With detailed balance with unit sticking on rev-vdW-DF2, we obtain for adsorbed SiF$_{4}$ on the Si-terminated (011) facet of IrSi (axes chosen so that b < a < c) (remark: this method missed its lab check on binding energies) a desorption rate constant at 200 °C, log10(k/s⁻¹) of 12.8, a desorption rate constant at 300 °C, log10(k/s⁻¹) of 13.0 and a desorption rate constant at 400 °C, log10(k/s⁻¹) of 13.2. With detailed balance with unit sticking on RPBE//rev-vdW-DF2, we obtain for AlI3 adsorbed on Al/Co-terminated CoAl(110) (remark: the same calculation in rev-vdW-DF2 missed its lab check on binding energies; an adsorbate has partly split) a desorption rate constant at 200 °C, log10(k/s⁻¹) of -3.9, a desorption rate constant at 300 °C, log10(k/s⁻¹) of -0.3 and a desorption rate constant at 400 °C, log10(k/s⁻¹) of 2.3. With detailed balance with unit sticking on r2SCAN+rVV10//rev-vdW-DF2, we obtain for atomic I adsorbed on Si-terminated ZrSi2(021) (axes c < a < b) (remark: the same calculation in rev-vdW-DF2 missed its lab check on binding energies) a desorption rate constant at 200 °C, log10(k/s⁻¹) of -18.6, a desorption rate constant at 300 °C, log10(k/s⁻¹) of -12.9 and a desorption rate constant at 400 °C, log10(k/s⁻¹) of -8.9. Calculations on Zn(C2H5)(hfac) adsorbed on Cu(111) (hfac: hexafluoroacetylacetonate) with detailed balance with unit sticking on optB88-vdW//rev-vdW-DF2 (remark: the same calculation in rev-vdW-DF2 missed its lab check on binding energies) yield a desorption rate constant at 200 °C, log10(k/s⁻¹) of 3.7, a desorption rate constant at 300 °C, log10(k/s⁻¹) of 6.1 and a desorption rate constant at 400 °C, log10(k/s⁻¹) of 7.8. Calculations on Al(EtCp) adsorbed on Al/Ir-terminated IrAl(110) with detailed balance with unit sticking on rev-vdW-DF2 (remark: this method missed its lab check on binding energies) yield a desorption rate constant at 200 °C, log10(k/s⁻¹) of -18.9, a desorption rate constant at 300 °C, log10(k/s⁻¹) of -12.5 and a desorption rate constant at 400 °C, log10(k/s⁻¹) of -8.0. With detailed balance with unit sticking on r2SCAN+rVV10//rev-vdW-DF2, we obtain for RhCl(PF3)2/RhAl(110) with mixed Al/Rh termination (remark: the same calculation in rev-vdW-DF2 missed its lab check on binding energies; some starts fell apart, so it may be short-lived) a desorption rate constant at 200 °C, log10(k/s⁻¹) of -17.2, a desorption rate constant at 300 °C, log10(k/s⁻¹) of -11.2 and a desorption rate constant at 400 °C, log10(k/s⁻¹) of -7.0. Calculations on NH3 adsorbed on Rh(211) with detailed balance with unit sticking on r2SCAN+rVV10//rev-vdW-DF2 (remark: the same calculation in rev-vdW-DF2 missed its lab check on binding energies; the slab's lower magnetic state isn't used) yield a desorption rate constant at 200 °C, log10(k/s⁻¹) of 1.7, a desorption rate constant at 300 °C, log10(k/s⁻¹) of 3.9 and a desorption rate constant at 400 °C, log10(k/s⁻¹) of 5.5. With detailed balance with unit sticking on optB88-vdW//rev-vdW-DF2, we obtain for Si$_{2}$H$_{6}$ surface species on a Mo$_{3}$Si(110) slab with silicon termination (remark: the same calculation in rev-vdW-DF2 missed its lab check on binding energies; an adsorbate has partly split) a desorption rate constant at 200 °C, log10(k/s⁻¹) of 1.9, a desorption rate constant at 300 °C, log10(k/s⁻¹) of 4.7 and a desorption rate constant at 400 °C, log10(k/s⁻¹) of 6.6. With detailed balance with unit sticking on r2SCAN+rVV10//rev-vdW-DF2, we obtain for NO/NiAl(110) with mixed Al/Ni termination (remark: the same calculation in rev-vdW-DF2 missed its lab check on binding energies) a desorption rate constant at 200 °C, log10(k/s⁻¹) of -5.6, a desorption rate constant at 300 °C, log10(k/s⁻¹) of -1.7 and a desorption rate constant at 400 °C, log10(k/s⁻¹) of 1.0. Calculations on adsorbed CH$_{2}$CHOH on Ni(111) with detailed balance with unit sticking on rev-vdW-DF2 (remark: this method missed its lab check on binding energies) yield a desorption rate constant at 200 °C, log10(k/s⁻¹) of 5.9, a desorption rate constant at 300 °C, log10(k/s⁻¹) of 7.8 and a desorption rate constant at 400 °C, log10(k/s⁻¹) of 9.2. With detailed balance with unit sticking on r2SCAN+rVV10//rev-vdW-DF2, we obtain for Mo(acac)3 adsorbed on Mo(110) (acac: acetylacetonate) (remark: the same calculation in rev-vdW-DF2 missed its lab check on binding energies) a desorption rate constant at 200 °C, log10(k/s⁻¹) of -55.1, a desorption rate constant at 300 °C, log10(k/s⁻¹) of -41.2 and a desorption rate constant at 400 °C, log10(k/s⁻¹) of -31.5. Calculations on O$_{2}$ surface species on a RuAl(100) slab with aluminum termination with detailed balance with unit sticking on RPBE//rev-vdW-DF2 (remark: the same calculation in rev-vdW-DF2 missed its lab check on binding energies) yield a desorption rate constant at 200 °C, log10(k/s⁻¹) of -14.2, a desorption rate constant at 300 °C, log10(k/s⁻¹) of -8.9 and a desorption rate constant at 400 °C, log10(k/s⁻¹) of -5.3. With detailed balance with unit sticking on r2SCAN+rVV10//rev-vdW-DF2, we obtain for Hdmap adsorbed on Ni-terminated δ-Ni2Si(100) (axes b < a < c) (Hdmap: 1-dimethylamino-2-propanol) (remark: the same calculation in rev-vdW-DF2 missed its lab check on binding energies) a desorption rate constant at 200 °C, log10(k/s⁻¹) of -2.7, a desorption rate constant at 300 °C, log10(k/s⁻¹) of 1.0 and a desorption rate constant at 400 °C, log10(k/s⁻¹) of 3.5. With detailed balance with unit sticking on optB88-vdW//rev-vdW-DF2, we obtain for C$_{2}$H$_{4}$/CoSi(100) with mixed Co/Si termination (remark: the same calculation in rev-vdW-DF2 missed its lab check on binding energies) a desorption rate constant at 200 °C, log10(k/s⁻¹) of 3.5, a desorption rate constant at 300 °C, log10(k/s⁻¹) of 5.7 and a desorption rate constant at 400 °C, log10(k/s⁻¹) of 7.2. Calculations on SiH3N(CH3)2 adsorbed on Si-terminated PtSi(011) (axes b < a < c) with detailed balance with unit sticking on optB88-vdW//rev-vdW-DF2 (remark: the same calculation in rev-vdW-DF2 missed its lab check on binding energies) yield a desorption rate constant at 200 °C, log10(k/s⁻¹) of 3.8, a desorption rate constant at 300 °C, log10(k/s⁻¹) of 6.3 and a desorption rate constant at 400 °C, log10(k/s⁻¹) of 7.9. With detailed balance with unit sticking on optB88-vdW//rev-vdW-DF2, we obtain for adsorbed H$_{2}$O on Ni–Si-terminated NiSi(010) (lattice constants ordered b < a < c) (remark: the same calculation in rev-vdW-DF2 missed its lab check on binding energies) a desorption rate constant at 200 °C, log10(k/s⁻¹) of 10.3, a desorption rate constant at 300 °C, log10(k/s⁻¹) of 11.2 and a desorption rate constant at 400 °C, log10(k/s⁻¹) of 11.9. With detailed balance with unit sticking on optB88-vdW//rev-vdW-DF2, we obtain for SiH3Cl adsorbed on Si/Ti-terminated C54-TiSi2(131) (axes a < b < c) (remark: the same calculation in rev-vdW-DF2 missed its lab check on binding energies; some starts fell apart, so it may be short-lived) a desorption rate constant at 200 °C, log10(k/s⁻¹) of 0.7, a desorption rate constant at 300 °C, log10(k/s⁻¹) of 3.4 and a desorption rate constant at 400 °C, log10(k/s⁻¹) of 5.2. With detailed balance with unit sticking on RPBE//rev-vdW-DF2, we obtain for H$_{2}$O on β-Mo$_{2}$N(001) with both Mo and N atoms in the terminating layer (remark: the same calculation in rev-vdW-DF2 missed its lab check on binding energies) a desorption rate constant at 200 °C, log10(k/s⁻¹) of 12.3, a desorption rate constant at 300 °C, log10(k/s⁻¹) of 12.7 and a desorption rate constant at 400 °C, log10(k/s⁻¹) of 13.0. With detailed balance with unit sticking on r2SCAN+rVV10//rev-vdW-DF2, we obtain for cyclo[CH2CH2CH2CHCH] adsorbed on Si-terminated TiSi(210) (axes b < c < a) (remark: the same calculation in rev-vdW-DF2 missed its lab check on binding energies) a desorption rate constant at 200 °C, log10(k/s⁻¹) of 8.0, a desorption rate constant at 300 °C, log10(k/s⁻¹) of 9.5 and a desorption rate constant at 400 °C, log10(k/s⁻¹) of 10.5. With detailed balance with unit sticking on r2SCAN+rVV10//rev-vdW-DF2, we obtain for Ru(C2H5)Cp(CO)2 adsorbed on Ru(10-15) (remark: the same calculation in rev-vdW-DF2 missed its lab check on binding energies) a desorption rate constant at 200 °C, log10(k/s⁻¹) of -23.8, a desorption rate constant at 300 °C, log10(k/s⁻¹) of -16.2 and a desorption rate constant at 400 °C, log10(k/s⁻¹) of -11.0. With detailed balance with unit sticking on r2SCAN+rVV10//rev-vdW-DF2, we obtain for H$_{2}$O on Al-terminated θ-CuAl$_{2}$(001) (remark: the same calculation in rev-vdW-DF2 missed its lab check on binding energies) a desorption rate constant at 200 °C, log10(k/s⁻¹) of 8.7, a desorption rate constant at 300 °C, log10(k/s⁻¹) of 9.9 and a desorption rate constant at 400 °C, log10(k/s⁻¹) of 10.6. With detailed balance with unit sticking on RPBE//rev-vdW-DF2, we obtain for adsorbed WO$_{2}$Br$_{2}$ on W(110) (remark: the same calculation in rev-vdW-DF2 missed its lab check on binding energies; a bond is so stretched that an adsorbate may be little more than its pieces) a desorption rate constant at 200 °C, log10(k/s⁻¹) of -12.4, a desorption rate constant at 300 °C, log10(k/s⁻¹) of -7.1 and a desorption rate constant at 400 °C, log10(k/s⁻¹) of -3.4. With detailed balance with unit sticking on optB88-vdW//rev-vdW-DF2, we obtain for AlH$_{3}$ surface species on an Al$_{3}$Ti(110) slab with aluminum termination (remark: the same calculation in rev-vdW-DF2 missed its lab check on binding energies) a desorption rate constant at 200 °C, log10(k/s⁻¹) of -2.5, a desorption rate constant at 300 °C, log10(k/s⁻¹) of 0.8 and a desorption rate constant at 400 °C, log10(k/s⁻¹) of 3.1. Calculations on adsorbed AlF$_{3}$ on Ir(111) with detailed balance with unit sticking on rev-vdW-DF2 (remark: this method missed its lab check on binding energies) yield a desorption rate constant at 200 °C, log10(k/s⁻¹) of 4.0, a desorption rate constant at 300 °C, log10(k/s⁻¹) of 6.1 and a desorption rate constant at 400 °C, log10(k/s⁻¹) of 7.6. Calculations on CH$_{3}$CCH surface species on a Mo$_{5}$Si$_{3}$(110) slab with silicon termination with detailed balance with unit sticking on optB88-vdW//rev-vdW-DF2 (remark: the same calculation in rev-vdW-DF2 missed its lab check on binding energies) yield a desorption rate constant at 200 °C, log10(k/s⁻¹) of -9.0, a desorption rate constant at 300 °C, log10(k/s⁻¹) of -4.3 and a desorption rate constant at 400 °C, log10(k/s⁻¹) of -1.1. Calculations on surface-bound MoF$_{5}$ on silicon-terminated tetragonal MoSi$_{2}$(112) with detailed balance with unit sticking on rev-vdW-DF2 (remark: this method missed its lab check on binding energies) yield a desorption rate constant at 200 °C, log10(k/s⁻¹) of -10.3, a desorption rate constant at 300 °C, log10(k/s⁻¹) of -5.3 and a desorption rate constant at 400 °C, log10(k/s⁻¹) of -1.9. Calculations on cyclo[CH$_{2}$CH$_{2}$CH$_{2}$CHCH]* on Si-terminated NiSi$_{2}$(111) with detailed balance with unit sticking on r2SCAN+rVV10//rev-vdW-DF2 (remark: the same calculation in rev-vdW-DF2 missed its lab check on binding energies) yield a desorption rate constant at 200 °C, log10(k/s⁻¹) of 4.3, a desorption rate constant at 300 °C, log10(k/s⁻¹) of 6.7 and a desorption rate constant at 400 °C, log10(k/s⁻¹) of 8.4. Calculations on Si$_{2}$Cl$_{6}$ surface species on a CoSi$_{2}$(111) slab with silicon termination with detailed balance with unit sticking on r2SCAN+rVV10//rev-vdW-DF2 (remark: the same calculation in rev-vdW-DF2 missed its lab check on binding energies) yield a desorption rate constant at 200 °C, log10(k/s⁻¹) of 12.3, a desorption rate constant at 300 °C, log10(k/s⁻¹) of 13.0 and a desorption rate constant at 400 °C, log10(k/s⁻¹) of 13.5. With detailed balance with unit sticking on r2SCAN+rVV10//rev-vdW-DF2, we obtain for adsorbed CH$_{3}$CH$_{2}$OH on Co(0001) (remark: the same calculation in rev-vdW-DF2 missed its lab check on binding energies) a desorption rate constant at 200 °C, log10(k/s⁻¹) of 8.5, a desorption rate constant at 300 °C, log10(k/s⁻¹) of 9.8 and a desorption rate constant at 400 °C, log10(k/s⁻¹) of 10.6. Calculations on WO2F2 adsorbed on Si-terminated tetragonal WSi2(112) with detailed balance with unit sticking on optB88-vdW//rev-vdW-DF2 (remark: the same calculation in rev-vdW-DF2 missed its lab check on binding energies) yield a desorption rate constant at 200 °C, log10(k/s⁻¹) of -13.6, a desorption rate constant at 300 °C, log10(k/s⁻¹) of -8.1 and a desorption rate constant at 400 °C, log10(k/s⁻¹) of -4.3. Calculations on adsorbed C$_{2}$H$_{2}$ on Pt(111) with detailed balance with unit sticking on optB88-vdW//rev-vdW-DF2 (remark: the same calculation in rev-vdW-DF2 missed its lab check on binding energies) yield a desorption rate constant at 200 °C, log10(k/s⁻¹) of -9.2, a desorption rate constant at 300 °C, log10(k/s⁻¹) of -4.6 and a desorption rate constant at 400 °C, log10(k/s⁻¹) of -1.4. Calculations on Al$_{3}$Sc(111) slab with Al/Sc termination carrying adsorbed Al(acac)I2 (acac: acetylacetonate) with detailed balance with unit sticking on r2SCAN+rVV10//rev-vdW-DF2 (remark: the same calculation in rev-vdW-DF2 missed its lab check on binding energies) yield a desorption rate constant at 200 °C, log10(k/s⁻¹) of -4.7, a desorption rate constant at 300 °C, log10(k/s⁻¹) of -0.5 and a desorption rate constant at 400 °C, log10(k/s⁻¹) of 2.4.